Simulation summary

When BaPt2SnAs (P21/m) is calculated with r2SCAN meta-GGA, the interband ε2 (3 eV) is 7.6 and the interband ε2 (5 eV) is 8.0.